compound	symmetry	case	functional	remark	result
one titanium atom on an unsupported, defect-free monolayer of 1H-WSe2	-	-	RPBE on r2SCAN+rVV10 geometries	not checked against measurements; a trap on the path costs more to leave; the highest hop lies on one face, not in the crossing; assumes that the spin changes freely	penetration barrier through the sheet from the landing site 0.43 eV
gaseous MoClBr3	-	name: tribromochloromolybdenum	ωB97M-V without VV10//ωB97X-D3(BJ)	not checked against measurements	isotropic static electronic polarizability 19.0 Å3
isolated neutral Br–Sb atom pair	-	lowest electronic state found, spin-unrestricted	scalar-relativistic r2SCAN	-	net number of unpaired electrons at 0.3 Å 2; net number of unpaired electrons at 0.35 Å 2; net number of unpaired electrons at 0.4 Å 2; net number of unpaired electrons at 0.45 Å 4; net number of unpaired electrons at 0.5 Å 4; net number of unpaired electrons at 0.6 Å 4
2H-molybdenum diselenide	-	phosphorus in an interstitial position (P_i)	DD-RSH-CAM	a lower state may be missing; this method missed its lab check	transition level ε(0/-) measured from the VBM 0.37 eV; transition level ε(0/-) measured down from the CBM 1.01 eV
adsorbate-free (111) surface of CoSi2 with Si/Co/Si as its top three atomic layers	-	C atom (bonded to O and 2 C, and to Si of the surface) of intact adsorbed acetone, coverage 0.91 per nm²	r2SCAN ΔSCF on r2SCAN+rVV10 geometries	not checked against measurements; a bond of the surface opens	core-level C 1s binding-energy shift (relative to C bonded to O and 2 C in gaseous acetone, after adding the adsorbate-free surface's work function) -3.35 eV; initial-state part of the C 1s shift (relative to C bonded to O and 2 C in gaseous acetone, after adding the adsorbate-free surface's work function) 0.01 eV; final-state (screening) part of the C 1s shift (relative to C bonded to O and 2 C in gaseous acetone, after adding the adsorbate-free surface's work function) -3.36 eV
a-SiO2 (4.1 OH/nm²)	-	band of the bend of OH bonded to Si (mixed with the motion of the slab's own bonds; Si-O stretch of OH bonded to Si; the 3rd highest in wavenumber of 4 such; one mode per cell) at the reacting site before the step O-H* + SiMe2(NMe2)2 → O-SiMe(NMe2)2* + CH4, 1.5 nm² cell	PBEsol	not checked against measurements; one small patch, and a learned potential made the glass; less sure, as it couples to atoms that were held; rough, from few k-points	sum of the two in-plane components of the infrared intensity per cell 190 km/mol
amorphous Al2O3 surface with an OH density of 7.2 nm⁻²	-	pentanenitrile adsorbed, 1.11 nm² cell, gas at 10 Pa	transition-state theory on rev-vdW-DF2//r2SCAN+rVV10	not checked against measurements; one patch of a glass that a learned potential made; the slab has a lower form	common logarithm of the fraction of sites occupied by the intact molecule at equilibrium at 250 °C, disregarding reactions -4.1
C	Fd-3m	Ce on C's site, charge +2, no free-carrier scattering	HSE06 (partly with r2SCAN force constants) + T-matrix and Boltzmann transport	the same calculation in r2SCAN missed its lab check on dopants that give free carriers; from a small supercell, whose images affect the defect strongly	number density of defects degrading the 300 K lattice thermal conductivity by 10% 7.8e+17 per cm³; number density of defects degrading the 300 K lattice thermal conductivity by 50% 1.2e+19 per cm³